Simulation summary

Within rev-vdW-DF2, HCl(ads) → Cl(ads) + H(ads) on Al/Ir-terminated IrAl(110) with a preadsorbed Cl coverage of 7.8 nm⁻² (surface cell area 1.02 nm²) (remark: the barrier may be too high, as the path starts above the reactants' lowest state; the layer rearranges into a higher form than its reference, and a lower one may exist) is found to have a Cl-H distance in the transition state (breaking bond) of 1.53 Å, a magnitude of the transition state's imaginary frequency (rigid slab) of 440 cm-1, a net Bader charge on the adsorbate in the transition state of -0.32 e and a zero-point correction to the forward barrier of -0.07 eV.
Within rev-vdW-DF2, SiH2I2 adsorbed on Ru/Si-terminated CsCl-type RuSi(110) precovered with 5.1 I per nm² (0.97 nm² cell) (remark: this method missed its lab check on clean surfaces) is found to have an adsorption energy (negative if bound) of -0.54 eV.
Within r²SCAN+rVV10, monoclinic (P21/c) ZrO2 with Y on 3.12% of the cation sites, Gd on 3.12% of the cation sites and compensating vacancies on 1.56% of the O sites (stress-free, one quasi-random Zr30YGdO63 cell) is found to have an effective coordination number of Y of 6.8, a mean bond length of Y of 2.275 Å, an effective coordination number of Zr of 6.6, a mean bond length of Zr of 2.139 Å, an effective coordination number of Gd of 6.7 and a mean bond length of Gd of 2.293 Å.
The band of the N-C stretch of CH3 bonded to N (mixed with the C-C stretch of CH3 bonded to C; the lower in wavenumber of 2 such; 3 modes per cell) at the reacting site after the step Hf(NEtMe)4 → Hf(NEtMe)3* + NEtMe* on clean silicon (100) surface with p(2×2) dimer buckling (cell area 1.2 nm²) was studied in r²SCAN+rVV10 (remark: the product may have lower forms), where its harmonic wavenumber (intensity-weighted mean) equals 996 cm-1.
Al incorporated on the Ga sublattice paired with a vacancy on the Ga sublattice in GaN (charge -3, C1 symmetry, local vibrational mode: the 4th highest of 5 found about its light atoms, in a phonon gap) was studied in DFT-r2SCAN, where its angle of the motion from the c axis (for the defect's Al) equals 66 degrees.
SiF4 adsorbed on bare Cu(100) (coverage 0.99 per nm², intact) was studied in r²SCAN+rVV10 (remark: this method missed its lab check), where its adsorption energy (negative if bound) equals -0.30 eV.
One He atom in amorphous-phase WO<sub>3</sub> (energetically preferred site in one glass model, centered 3.01 Å from the nearest atom of the unperturbed network, closest approach He–O at 3.02 Å, guest at rest) was studied in r²SCAN+rVV10 (remark: a learned potential made the glass; its cells are open ones, with large voids), where its Bader charge of He equals 0.00 e, its largest displacement of an atom of the glass equals 0.01 Å and its strain energy of the glass equals 0.00 eV.
Within binary-encounter-Bethe (BEB) theory on G0W0 levels//ωB97X-D3(BJ), gaseous BMeCl (name: chloro(methyl)boron) (remark: not checked against measurements) is found to have an electron-impact ionization rate coefficient (Maxwellian electrons, kT = 2 eV) of 2.8e-16 m³/s, an electron-impact ionization rate coefficient (Maxwellian electrons, kT = 3 eV) of 2e-15 m³/s, an electron-impact ionization rate coefficient (Maxwellian electrons, kT = 5 eV) of 1.2e-14 m³/s and an electron-impact ionization rate coefficient (Maxwellian electrons, kT = 10 eV) of 6.1e-14 m³/s.
Within r²SCAN+rVV10, the reaction Ge-O + HCl → Ge-Cl + H-O of one molecule with one Ge-O bond in amorphous-phase GeO<sub>2</sub> (at a typical Ge–O–Ge linkage of 126°, breaking bond 1.74 Å, target Ge bonded to 4 O, leaving O to 2 Ge) (remark: barely checked against measurements; a learned potential made the glass; probably about 0.2 eV too low, to judge by coupled cluster on molecules; the highest of 2 saddles; the attacked bond doesn't fully break) is found to have a transition-state energy (relative to the free gas and the empty glass) of 0.63 eV and an activation barrier (from the molecule's lowest state beside the bond) of 0.83 eV.
Within RPBE//rev-vdW-DF2, the elementary step CH<sub>2</sub>N(CH)CH<sub>2</sub>CH<sub>2</sub>N* → CHN(CH)CH<sub>2</sub>CH<sub>2</sub>N* + H* at the Co/Si-terminated (110) surface of CoSi<sub>2</sub> (remark: not checked against measurements) is found to have a reaction energy (each species adsorbed separately) of -0.03 eV.
Within r²SCAN+rVV10, Mg/Zr co-doped rocksalt Al<sub>0.75</sub>Sc<sub>0.25</sub>N with 4.17% Mg and 4.17% Zr on the cation sites (fully relaxed Al<sub>32</sub>Sc<sub>12</sub>Zr<sub>2</sub>Mg<sub>2</sub>N<sub>48</sub> supercell, one special quasi-random structure) (remark: this method missed its lab check) is found to have an energy relative to the wurtzite phase of 125.4 meV per formula unit.
Ir incorporated on the Au sublattice in AuAl<sub>2</sub> [No. 225] (element-rich limits at μ<sub>i</sub> = μ<sub>i</sub>(pure element) or where a vacancy formation energy reaches zero, other compounds neglected) was studied in PBEsol on r²SCAN geometries (remark: not checked against measurements), where its solution energy (Au-rich, Ir from bulk Ir) equals -0.89 eV and its solution energy (Al-rich, Ir from bulk Ir) equals -2.25 eV.
A substitutional As impurity paired with H in an interstitial position in C [No. 227] (total spin moment of 1 μB in the +1 charge state and 0 μB in the 0 charge state, with a metastable structure in the +1 charge state) was studied in DFT-HSE06 (remark: the pair isn't bound at some charges; such energies were too low in their lab check), where its vertical emission energy if radiative (electron capture at charge +1) equals 2.77 eV, its vertical photoionization energy (electron release from charge 0) equals 3.69 eV, its vertical emission energy if radiative (hole capture at charge 0) equals 1.61 eV and its vertical photoionization energy (hole release from charge +1) equals 2.53 eV.
Rh in an interstitial position in monoclinic HfO<sub>2</sub> [No. 14] (charge 0, spin 1/2, about C1 symmetry, nucleus: O with 3 Hf at 2.07 to 2.15 Å and 1 Rh at 2.30 Å, 2.3 Å from the atom with the most spin) was studied in DFT-HSE06 (remark: this charge is never the stable one), where its net p spin on the atom (in its PAW sphere) equals 0.053 electrons.
P incorporated on the O sublattice in rhombohedral BaTiO<sub>3</sub> was studied in r²SCAN with HSE06 band edges (remark: this method missed its lab check), where its highest stable charge equals 7 e and its lowest stable charge equals -1 e.
Within RPBE ΔSCF on r²SCAN+rVV10 geometries, a C atom (bonded to H and 2 C, and to 2 Mo of the surface; one of 3 alike) of intact adsorbed MgCp2 on pristine molybdenum (110) substrate (0.89 nm⁻² coverage) (remark: not checked against measurements; partly dissociated, with a bond stretched by over 18%) is found to have a core-level C 1s binding-energy shift (relative to C bonded to H, 2 C and Mg in gaseous MgCp2, after adding the adsorbate-free surface's work function) of -1.29 eV.
Zn_Ti at the (113) twin boundary in C54 TiSi<sub>2</sub> (one impurity atom per 0.72 nm², a being the shortest cell edge and c the longest) was studied in DFT-PBEsol (remark: not checked against measurements), where its segregation energy from a substitutional site in bulk TiSi2 (negative if bound) (most stable site) equals -1.64 eV.
The band of the rock of CH3 bonded to Si (the 3rd highest in wavenumber of 3 such; one mode per cell) at the reacting site before the step O-SiMe3* + GaMe3 → O-GaMe2* + SiMe4 (earlier: SiMe3(NMe2) binds at O-H and loses NMe2 as HNMe2) on Q³ α-cristobalite SiO<sub>2</sub>(101) surface (4.9 SiOH nm⁻²) (cell area 1.6 nm²) was studied in DFT-PBEsol (remark: such values missed their lab check in r2SCAN+rVV10; less sure, as it couples to atoms that were held), where its harmonic wavenumber equals 640 cm-1.
The recoil ejection of F from the surface of a-InGaZnO<sub>4</sub>, initially bare, after adding HF at 1.7 nm⁻² (F recoil perpendicular to and away from the surface, site 0.36 Å below the outermost atom, 1 F–Ga surface bond, cell area 1.16 nm², 0 K) was studied in r²SCAN molecular dynamics (remark: not checked against measurements; a learned potential made the glass), where its outward kinetic energy left to the F once it has escaped (estimated after a recoil of 6.48 eV) equals 0.18 eV and its outward kinetic energy left to the F once it has escaped (estimated after a recoil of 8.2 eV) equals 2.13 eV.
A vacancy on the Si sublattice paired with F in an interstitial position in 4H-SiC (at a cubic (k) Si lattice site, total spin moment 1 μB in the -2 charge state and 0 μB in the -3 charge state) was studied in HISS, where its mass-weighted displacement ΔQ between the charge states (-2/-3) equals 1.26 amu^½ Å and its largest displacement of an atom between the charge states (-2/-3) equals 0.22 Å.
A Ga atom (neighbours O at 1.87, 1.90 and 1.92 Å; H at 1.57 Å; nearest metal Zn at 3.00 Å; 1.57 Å from the defect) at an O vacancy holding one H (charge +1; as H on metal; the missing O was bonded to 2 Ga and 1 Zn; nearest metals Ga at 1.6 Å, Zn at 2.6 Å, Ga at 2.7 Å, Ga at 2.9 Å and Ga at 3.1 Å) in amorphous In-Ga-Zn oxide (In:Ga:Zn = 1:2:1) was studied in DFT-r2SCAN (remark: not checked against measurements; a learned potential made the glass; without the cell's charged background, about 0.2 eV higher per unit of positive charge; with the core hole its sign may differ), where its initial-state Ga 1s binding-energy shift (relative to its element's mean in the defect-free film) equals 0.40 eV and its initial-state Ga 1s binding-energy shift (relative to the same atom without the defect) equals 0.32 eV.
bilayer ZnBr<sub>2</sub> with CdI<sub>2</sub>-type layers in parallel AbC BcA registry (sites labeled bottom to top, uppercase for anions and lowercase for cations) was studied in HSE06 on r²SCAN+rVV10 geometries (remark: not checked against measurements), where its theoretical band gap equals 4.6 eV.
Within r²SCAN-D4//ωB97X-D3(BJ), the gas-phase ligand exchange PtCl2(CO)2 + Al(C2H5)3 → Pt(C2H5)Cl(CO)2 + Al(C2H5)2Cl (remark: not checked against measurements) is found to have a reaction enthalpy at 298 K of -122.0 kJ/mol.
Within LAK on r²SCAN geometries, a Ga atom (bonded to 5 O; 3.90 Å from the defect) at an O vacancy (charge +2; the missing O was bonded to 3 Ga; nearest metals Ga at 2.7 Å, Ga at 2.7 Å, Ga at 3.3 Å, Zn at 3.3 Å and Ga at 3.3 Å) in amorphous Ga-Zn-O with Ga:Zn = 2:1 (remark: such values missed their lab check; a learned potential made the glass) is found to have a quadrupole coupling C_Q of ⁷¹Ga of 4.7 MHz.